Calculated properties

Formula  Space group  Case  Functional  Remark  Result
amorphous In-Ga mixed oxide with a molar In-to-Ga ratio of 1:5  -  Ga atom (bonded to 5 O at 1.89 to 2.00 Å), sample 6, generated by quenching, no defect introduced  r²SCAN with semicore states  such values missed their lab check; a learned potential made the glass  ⁷¹Ga NMR quadrupolar coupling parameter C_Q 13.9 MHz
amorphous In-Ga oxide (In:Ga = 1:1)  -  O atom (bonded to 2 In and 1 Ga at 1.80 to 2.16 Å), defect-free, quenched sample 5  r²SCAN with semicore states  such values missed their lab check; a learned potential made the glass  C_Q(¹⁷O) 5.31 MHz
clean C54-TiSi2(001)  -  surface Ti atom (bonded to 8 Si, and to F of the adsorbate; 0.2 Å above the adsorbate-free surface's top heavy atom) beside reacted CF (split into C (on Si and Ti) and F (on Ti)), coverage = 0.64/nm2  PBEsol ΔSCF on r²SCAN+rVV10 geometries  its lab check passed, but had no case like this; the thin slab distorts; the surface is metastable, as it has a lower form; its calibration, in a metal, may not carry over; other products may be lower  Ti 2p3/2 core-level binding energy (CLBE, Fermi-level reference, aligned to one measured peak) 454.42 eV
6-cation-layer free-standing (0001) slab of hexagonal wurtzite ZnO (P63mc)  -  2×2 in-plane supercell, A = 36 Å², 2 OH⁻ added to the positive termination and an equal number of H⁺ to the negative one  one-shot HSE06 on r²SCAN+rVV10 orbitals and geometries  not checked against measurements; sensitive to the arrangement of H; the k-mesh can miss a band edge  ionization potential of the positively poled surface 5.31 eV; ionisation energy I of the surface with negative bound charge 5.84 eV; P+ surface electron affinity 2.62 eV; EA of the negatively polarized surface 3.15 eV; computed band-gap energy (counting any surface states) 2.69 eV
amorphous In-Zn mixed oxide with a molar In-to-Zn ratio of 1:2  -  O atom (bonded to 4 Zn; 3.31 Å from the defect) at an O vacancy (charge 0; the missing O was bonded to 5 Zn; nearest metals Zn at 1.7 Å, Zn at 1.8 Å, Zn at 2.0 Å, Zn at 2.1 Å and Zn at 2.5 Å)  LAK on r²SCAN geometries  such values missed their lab check; a learned potential made the glass; it may ionize in a larger cell  C_Q(¹⁷O) 2.39 MHz
substitutional Cl on a Sc site at the metastable Al3Sc(111)/N-terminated wurtzite AlN(000-1) coincidence interface  -  1.16 nm² of interface per solute atom, surface cell ratio 4:13, relative rotation 13.9°, residual AlN strain 3.2% / 3.2%  RPBE  the same calculation in r2SCAN missed its lab check; an idealized interface, with no sites tried inside the AlN; the clean interface may be only metastable; the conductor would break within itself first; the fracture surfaces are metastable  Rice-Wang change in work of separation per solute atom, solute on the Al3Sc fracture surface (negative if embrittling) -1.83 eV
amorphous In-Zn mixed oxide with a molar In-to-Zn ratio of 5:1  -  O atom (bonded to 3 In at 2.01 to 2.17 Å), sample 3, generated by quenching, no defect introduced  r²SCAN with semicore states  such values missed their lab check; a learned potential made the glass  C_Q(¹⁷O) -3.63 MHz
second transition state for breaking the Si-N bond between Si(NH2)(OH)2 and NH2 by the HF2⁻ anion with the NH4⁺ cation in water, in a cluster model of silicon nitride  -  3 further explicit waters, etchant at 1 mol/L, its parts already together, associative path; at this point: Si-N breaks  B3LYP-D4/C-PCM  -  length of the Si–N bond to the leaving group 2.887 Å; imaginary frequency magnitude 96 cm^-1
reaction AlH2(N(CH3)2)* → AlH(N(CH3)2)* + H* on Al/Cu-terminated η2-CuAl(001) (axes b < c < a)  -  -  optB88-vdW//rev-vdW-DF2  this method puts whole depositions too far uphill  Δ_rE for separately adsorbed species 0.13 eV
initially bare rutile SnO2(110), after replacing 3.1 O per nm² by 2 Br each  -  1.29 nm² cell  r²SCAN+rVV10  sensitive to the slab's thickness  mean Bader charge before modification of surface Sn bonded to 1 Br of the added atoms 2.55 e; Q_Bader (mean, after modification) of surface Sn bonded to 1 added Br 2.47 e; pre-modification average Sn–O back-bond distance (bonds that remain unbroken) at surface Sn sites that bind 1 added Br 2.070 Å; average length of the unbroken Sn–O back bonds after surface modification, for surface Sn atoms with 1 added Br attached 2.071 Å
a-SiOₓ (x = 1.75, Si40O70 model)  -  one triplet O2 molecule, energetically preferred site in one glass model, centered 2.97 Å from the nearest atom of the unperturbed network, closest approach O–O at 3.02 Å  PBE0-D3(BJ) on r²SCAN+rVV10 geometries  not checked against measurements; the glass is a bond-switching model; the search can miss sites where the gas takes an electron or reacts  binding energy of the dissolved species in the host (free gas as zero, negative if bound) -0.20 eV
polar orthorhombic (Pca21) Hf0.5Zr0.5O2  -  (011) film at -3% biaxial strain, one quasi-random Hf16Zr16O64 cell, lowest unconstrained path found for polarization reversal in 32 formula units  r²SCAN+rVV10  -  transition-state volume per cation 32.92 Å^3; computed band-gap energy (at the transition state) 4.27 eV
amorphous In-Ga-Zn oxide (In:Ga:Zn = 3:2:1)  -  Zn atom (bonded to 5 O; 2.28 Å from the defect) at an O vacancy (charge +2; the missing O was bonded to 1 In, 1 Ga and 2 Zn; nearest metals Ga at 2.3 Å, Zn at 2.3 Å, Zn at 2.5 Å, In at 2.6 Å and Zn at 3.1 Å)  r2SCAN  such values missed their lab check; a learned potential made the glass  ⁶⁷Zn quadrupole coupling constant (C_Q) 21.0 MHz; η (EFG) 0.36
Ti5Si3  P63/mcm  K on Si's site, rich limits set by the pure elements or spontaneous vacancies, ignoring other compounds  optB86b-vdW on r²SCAN geometries  not checked against measurements  heat of solution of bulk potassium at the Ti-rich limit 5.62 eV; heat of solution of bulk potassium at the Si-rich limit 7.69 eV
regular Si-O bond near the interface of amorphous SiO2 on β-Ga2O3(-201)  -  1.7 Å into the amorphous SiO2 from interface 1, total charge 0, reaction: Si-O + a free H atom → Si• + H-O  r²SCAN+rVV10  one path at one site in one model; the bonds that change differ from those named; an end point may not be fully relaxed; a higher saddle may be missing; more than one step, with one saddle converged; not checked against measurements  energy of the TS with respect to the neutral site alone and an isolated hydrogen atom 0.81 eV
wet-etch step in which aqueous F⁻ with NH4⁺ cleaves the Si-Si bond of Si(SiH3)2F-SiH3 (cluster model of Si)  -  3 additional explicit water molecules, 1 M preassociated etchant, associative pathway  r²SCAN-D4/SMD//B3LYP-D4  this method missed its lab check; the change with temperature is unreliable; B3LYP-D4 and ωB97M-V disagree, so the saddle may be misplaced  log10 of the per-bond transition state theory rate in s⁻¹ at 80 °C with 1 M preformed etchant complex -0.6